Crystal; Case; Method; Remark; Result
clean (110) surface of tungsten; "reaction MoOF4 → MoF4* + O* at a full inhibitor layer of acetylacetone (enol) (bound by Hacac → C5H7O2* + ½ H2; 2.7 per nm²), in-plane cell area 1.48 nm²"; rev-vdW-DF2//r2SCAN+rVV10; "not checked against measurements; from a constrained structure, not a true saddle; the adsorbed precursor is ionized, so this holds only at about one per cell"; activation barrier from the adsorbed state 1.72 eV
hydroxylated anatase TiO2(001), with 4.7 terminal OH per nm²; etch step *Ti + *OH + HF(g) + NH3(g) → *Ti-F + H2O(g) + NH3(g) (HF turning OH into H2O, with NH3 as the proton's relay), 1.28 nm² cell; ωB97M-V//r2SCAN+rVV10; "not checked against measurements; a barrierless path may exist; a higher saddle may lie on the way; the saddle covers only a later part of the step"; "activation energy from the initial state 0.16 eV; transition state energy with respect to the separated reactants -1.49 eV; overall barrier including desorption (largest rise from any state to a later one) 1.23 eV"
amorphous HfSiO4; reaction Si-O + H2O → Si-OH + H-O of one molecule with one Si-O bond, at the bond with the lowest transition state found; rev-vdW-DF2 on r2SCAN+rVV10 geometries; "barely checked against measurements; a learned potential made the glass; probably about 0.2 eV too low, to judge by coupled cluster on molecules; the search is unsure in glasses with a metal; the attacked bond doesn't fully break; includes the molecule's move from another atom, where it may react more easily"; Ea (from the molecule's lowest state next to the bond) 1.37 eV
clean TiC (100) facet; reaction MoO2Cl2 → MoOCl2* + O*, in-plane cell area 1.21 nm²; RPBE//r2SCAN+rVV10; "r2SCAN+rVV10 missed its lab check on barriers; a higher saddle may lie on the way"; "activation barrier from the adsorbed state 1.52 eV; ETS relative to the separated reactants 0.08 eV"
(001)-oriented Si with an otherwise Cl-saturated 2×1 surface reconstruction; reaction CH3* + H* → CH4(g) (recombinative desorption) at the two atoms of one dimer (Ge-CH3 and Ge-H), A_cell = 2.36 nm²; HSE06-D3(BJ)//r2SCAN+rVV10; r2SCAN+rVV10 missed its lab check on barriers; "activation energy 2.46 eV; reverse barrier height measured from the adsorbed product state 1.43 eV"
β-ZrF₄ (100) facet; "ligand transfer F* + AlCl(CH3)2 → CH3* + AlFCl(CH3), which hands CH3 to a top Zr atom (originally bonded to 6 F; already with 2 CH3 in place of as many F), 1.54 nm² slab cell"; r2SCAN+rVV10; "this method missed its lab check on barriers; a higher saddle may lie on the way; a lower path may exist; the barrier may be largely the molecule's release from another site; the saddle may be that of another motion"; "activation energy from the adsorbed state 2.13 eV; transition state energy with respect to the separated reactants 0.53 eV; Ea,rev (from an intermediate) 1.21 eV"
amorphous Al2O3 with 7.2 OH per nm²; reaction O-H* + SiH4 → O-SiH3* + H2, 1.11 nm² cell; r2SCAN+rVV10; "this method missed its lab check on barriers; a higher saddle may lie on the way; an unconfirmed saddle; includes a surface proton's move; one patch of a glass that a learned potential made; other bonds change too; the slab has a lower form"; activation barrier from the adsorbed state 0.80 eV
uncovered Ru(0001) surface; "reaction MoCl3* → MoCl2* + Cl* (further dissociation; following MoCl5 → MoCl4* + Cl* and then MoCl4* → MoCl3* + Cl*; the grafted Mo is bonded to four Ru of the surface), in-plane supercell area 1.01 nm²"; r2SCAN+rVV10; "not checked against measurements; other bonds change too"; "activation energy from the start of the reaction path 0.03 eV; backward reaction barrier 0.93 eV"
amorphous Si₃N₄ surface bearing 4.3 fluorine atoms and 4.3 NH groups per square nanometer; "etch step (*N)2SiF2 + HF(g) → (*N)SiF3 + *NH (HF breaking the Si-N back bond; once the site has reacted with 1 HF), Si site with initial bond lengths Si-F 1.58, 1.58 Å and Si-N 1.72, 1.74 Å, breaking the 1.72 Å bond, 1.16 nm² cell"; RPBE//r2SCAN+rVV10; "r2SCAN+rVV10 missed its lab check on barriers; its edge-sharing tetrahedra may be unusually reactive; one patch of a glass that a learned potential made; one site of one small amorphous model; the surface is metastable, as it has a lower form"; "activation energy from the adsorbed state 1.18 eV; TS energy relative to isolated reactants 1.03 eV; ΔE‡_rev 1.72 eV"
germanium (100) surface in the 2×1 reconstruction with one hydrogen atom at each end of every dimer; etch step (*Ge)2(*GeH)GeH + HCl(g) → (*Ge)2GeHCl + *GeH2 (HCl breaking the Ge-Ge dimer bond), A_cell = 1.28 nm²; RPBE//r2SCAN+rVV10; "r2SCAN+rVV10 missed its lab check on barriers; a lower path may exist"; "activation energy from the adsorbed state 1.51 eV; TS energy relative to isolated reactants 1.59 eV; ΔE‡_rev 1.69 eV; ΔE‡_overall (maximum of Ej − Ei with state j after state i) 1.59 eV"
otherwise clean Ge(001)-2×1, with one Sn atom as the first atom's partner in its dimer; reaction Cl* + H* → HCl(g) (recombinative desorption) at neighbouring atoms of two dimers in one row (Ge-Cl and Ge-H), 2.56 nm² cell; HSE06-D3(BJ)//r2SCAN+rVV10; r2SCAN+rVV10 missed its lab check on barriers; "activation energy 1.41 eV; reverse reaction barrier relative to the adsorbed product state 0.06 eV; overall energy barrier including desorption (largest rise from any state to a later one) 1.75 eV"
Si(001)-(2×1) with all other surface sites capped by H; reaction Cl* + H* → HCl(g) (recombinative desorption) at the two atoms of one dimer (Si-Cl and Si-H), in-plane supercell area 2.36 nm²; HSE06-D3(BJ)//r2SCAN+rVV10; "r2SCAN+rVV10 missed its lab check on barriers; no saddle was found"; activation energy 3.02 eV
clean a-InGaZnO₄; "etch step (*F)2(*O)2(*OH)Zn → the surface without it + ZnF2(g) (ZnF2 leaving; once the site has reacted with 2 HF), 1.16 nm² slab cell"; RPBE//r2SCAN+rVV10; "not checked against measurements; one patch of a glass that a learned potential made; other bonds change too; the products lie above the transition state; the saddle covers only part of the step"; "activation energy 1.22 eV; overall barrier including desorption (largest rise from any state to a later one) 1.42 eV"
methylated amorphous SiO2 (a model of SiOCH), with 2.8 Si-CH3 and 1.4 OH per nm²; "reaction O-H* + Ru(acac)3 → O-Ru(acac)2* + Hacac (Ru(acac)3 = tris(acetylacetonato)ruthenium) at a full inhibitor layer of acetic acid (bound by AcOH + OH* → C2H3O2* + H2O; 0.7 per nm²), 1.45 nm² cell"; HSE06-D3(BJ)//r2SCAN+rVV10; "not checked against measurements; crowded by its periodic images; one patch of a glass that a learned potential made; the slab may have a lower form"; activation barrier from the adsorbed state 2.51 eV
a-Si:H with 10 at.% H (H₁₂Si₁₀₈ model); reaction Si-Si + H2O → Si-OH + H-Si of one molecule with one Si-Si bond, typical-bond average, N = 3; r2SCAN on r2SCAN+rVV10 geometries; "barely checked against measurements; a learned potential made the glass; probably about 0.2 eV too low, to judge by coupled cluster on molecules; many such bonds gave no path; at some sites a higher saddle may lie on the way"; Ea (from the molecule's lowest state next to the bond) 1.02 eV
monolayer MoS2, with one top S in 16 missing; etch step HCl(g) → Cl (on 1 Mo) + H (on 2 Mo) (HCl splitting its H-Cl bond, starting over Mo and S), 1.40 nm² slab cell; HSE06-D3(BJ)//r2SCAN+rVV10; not checked against measurements; "activation energy from the adsorbed state 0.78 eV; transition state energy with respect to the separated reactants 0.44 eV; backward reaction barrier 0.69 eV; maximum energy climb along the reaction path, from any state to a later one 0.78 eV"
GaN(10-10), with one OH on each top Ga and one H on each top N; etch step *Ga + *OH + HF(g) + HF(g) → *Ga-F + HF(g) + H2O(g) (HF turning OH into H2O, with a second HF as the proton's relay), 0.99 nm² cell; r2SCAN+rVV10; "not checked against measurements; a higher saddle may lie on the way; the saddle covers only a later part of the step"; "activation energy relative to the start of the reaction path 0.10 eV; TS energy relative to isolated reactants -1.45 eV; overall energy barrier (largest increase from any state to a subsequent one, including desorption) 1.31 eV"
bare (1̄11) surface of monoclinic ZrO₂; ligand transfer O* + SO2Cl2 → O-SO2Cl* + Cl*, which hands Cl to a top Zr atom (originally bonded to 6 O), 1.33 nm² slab cell; ωB97M-V//r2SCAN+rVV10; not checked against measurements; "activation energy from the adsorbed state 0.72 eV; transition state energy with respect to the separated reactants -0.34 eV; backward reaction barrier 3.36 eV; maximum energy climb along the reaction path, from any state to a later one 0.72 eV"
clean (001) facet of β-Mo₂N; etch step HBr(g) → Br (on 2 Mo) + H (on 1 N) (HBr splitting its H-Br bond, starting over Mo and N), 1.44 nm² slab cell; rev-vdW-DF2//r2SCAN+rVV10; "not checked against measurements; its electronic state is in doubt; r2SCAN+rVV10's magnetism here may be an artefact; the surface is metastable, as it has a lower form"; "activation energy from the adsorbed state 0.04 eV; transition state energy with respect to the separated reactants -0.40 eV; backward reaction barrier 1.38 eV; maximum energy climb along the reaction path, from any state to a later one 0.04 eV"
Mo(110) with 3.6×10¹⁴ F/cm² on its terrace; etch step *MoF2 + *F → MoF3(g) (the Mo is an adatom, and takes F from the terrace), 1.12 nm² slab cell; r2SCAN+rVV10; not checked against measurements; activation energy 0.83 eV
a-Ta₂O₅ (4.7 OH/nm²); "reaction MoCl5 → MoCl4* + Cl* at a full inhibitor layer of aniline (bound by aniline + OH* → C6H6N* + H2O; 3.9 per nm²), less one molecule per cell,, in-plane cell area 1.27 nm²"; HSE06-D3(BJ)//r2SCAN+rVV10; "not checked against measurements; an unconfirmed saddle; one patch of a glass that a learned potential made; the adsorbed precursor is ionized, so this holds only at about one per cell; the slab has a lower form"; activation barrier from the adsorbed state 0.60 eV
otherwise clean Si0.75Ge0.25(001)-2×1, strained to the lattice of Si (−1.0%); reaction Cl* + H* → HCl(g) (recombinative desorption) at the two atoms of one dimer (Si-Cl and Ge-H), 2.36 nm² cell; RPBE//r2SCAN+rVV10; "r2SCAN+rVV10 missed its lab check on barriers; no saddle was found; one random arrangement of the alloy"; "activation energy 1.76 eV; overall energy barrier including desorption (largest rise from any state to a later one) 1.81 eV"
a-HfO₂ (6.7 OH/nm²); reaction O-H* + SiMe2(tBu)(NMe2) → O-SiMe2(tBu)* + HNMe2 (SiMe2(tBu)(NMe2) = (tert-butyl)(dimethylamino)dimethylsilane), in-plane cell area 1.19 nm²; rev-vdW-DF2//r2SCAN+rVV10; "r2SCAN+rVV10 missed its lab check on barriers; one patch of a glass that a learned potential made"; "activation barrier from the adsorbed state 1.24 eV; ETS relative to the separated reactants 0.27 eV"
hydroxylated β-Ga2O3(010), with 5.8 terminal OH and 5.8 bridging OH per nm²; reaction OH* + EtSH → SEt* + H2O (surface group's replacement), 1.37 nm² cell; RPBE//r2SCAN+rVV10; not checked against measurements; "activation energy from the adsorbed state 0.23 eV; ETS relative to separated reactants 0.58 eV; reverse reaction barrier relative to the adsorbed product state 0.32 eV; overall energy barrier including desorption (largest rise from any state to a later one) 0.58 eV"